First-principles data

Task: estimate the perturbation theory (r2SCAN) result for NaCu3TiSe4 (#8).
Answer: high-frequency dielectric constant used as input to AMSET 7.5

Q: What does AMSET without the carriers' screening of phonons (r2SCAN's bands fitted to HSE06's, with spin-orbit coupling) give for ZnGaON (#26)?
A: The AMSET-calculated electron mobility μ_e at 600 K is 85 cm2/V·s, the AMSET power factor at 600 K and optimal electron doping is 2.9 μW/(cm K²), the S (AMSET, n_e = 10¹⁹ cm⁻³, T = 600 K) is -175 μV/K, the maximum n-type thermoelectric figure of merit at 600 K for an assumed κ_L is 0.15, the AMSET-calculated n-type mobility at 600 K along the axis with the second-highest mobility is 86 cm2/V·s and the Fröhlich scattering rate for electrons in the pristine material at 600 K is 87.0 per ps.

Q: What does r2SCAN, from the Fermi surface give for AuCd-type MoIr?
A: The average plasma frequency ω_p is 6.90 eV.

Q: What does r2SCAN, with independent particles give for SrRe3OsSi2 (#38)?
A: The imaginary part of the film's refractive index at 193 nm is 2.29, the n (film, λ = 193 nm) is 1.62 and the layer thickness d (OD = 3, λ = 193 nm) is 47 nm.

Q: What does r²SCAN give for Zn2AuInTe4 (#82)?
A: The formation enthalpy is -0.42 eV per atom.

Q: What does r²SCAN give for paramontroseite vanadium dioxide?
A: The theoretical density is 4.35 g/cm³, the energy above the lowest-energy combination of other phases is 68 meV atom⁻¹, the E_coh is 6.02 eV per atom and the density of states at the Fermi level is 0.41 per eV per atom.
Experiment gives VO2 (Pnma) a density of 4 g/cm³ (paramontroseite, orthorhombic). Experiment gives VO2 (monoclinic, P21/c) a cohesive energy of 5.9241 eV per atom (0 K).

Q: What does r²SCAN give for Sc6N5 (#12)?
A: The net magnetization is 0.00 Bohr magnetons per atom.

Task: estimate the r²SCAN result for the (211) face of W3Tc (#225).
Answer: E_surf 3.36 J/m^2

Q: What does r²SCAN give for Hf2MoC2N (P63/mmc)?
A: The theoretical density is 11.97 g/cm³, the E_coh is 7.40 eV per atom and the density of states at the Fermi level is 0.42 per eV per atom.

Q: What does r2SCAN+rVV10 give for SiTe2O8 (#4)?
A: The mean atomic volume is 10.6 A^3/atom.

Q: What does r²SCAN give for the (014) face of Cu7Ag (#47)?
A: The E_surf is 1.45 J/m^2.

Task: estimate the rev-vdW-DF2 result for magnesium thioaluminate (#166).
Answer: net magnetization 0.00 Bohr magnetons per atom